First-principles data

- MoTi (Pm$\bar{3}$m): RPA@PBEsol (remark: doubtful: it includes the strain energy of another functional's geometry) energy of mixing from Mo and Ti in the Im-3m structure -42.11 meV/atom
- MoTi$_{3}$ (Fm$\bar{3}$m): revTPSS (remark: doubtful: it includes the strain energy of another functional's geometry) energy of mixing from Mo and Ti in the Im-3m structure -78.26 meV/atom